DFT results

1. trigonal CNb2 in P-3m1, keeping the CV2 lattice: LAK N(E) within ~0.2 eV of E_F 0.485 states/eV per atom, avg. Fermi velocity v_F 5.143 10⁵ m/s
2. KLiZnS2 in I-4m2: GGA-PBEsol bulk modulus K 33 GPa
3. monoclinic Ti3Pt5 in P2/m: HSE net spin moment 0.00 Bohr magnetons per atom
4. In2Ga5PBi6 in R3m: r²SCAN formation energy from the elements -0.02 eV/atom